crystal, system, theory, remark, "Mo 3d5/2 BE (vs. E_F, one-point calibration to experiment) [eV]", Mo 3d5/2 BE shift from the substrate signal [eV]
uncovered (110) face of molybdenum, "surface Mo atom (bonded to 10 Mo, and to B of the adsorbate; level with the adsorbate-free surface's top heavy atom) beside the adsorbed product of the step BCl3 → BCl2* + Cl*, 0.89 nm⁻² coverage", PBEsol ΔSCF on r²SCAN+rVV10 geometries, "its lab check passed, but had no case like this; the product may have lower forms", 227.52, -0.38